Within r2SCAN on HSE06 geometries, a beryllium substitutional adjacent to a tin substitutional in diamond (C) (q = +1, S = 1/2, approximate Cs symmetry) is found to have a spin population summed over all Be atoms of 0.02 electrons, a spin population summed over all C atoms of 0.96 electrons and a spin population summed over all Sn atoms of 0.02 electrons.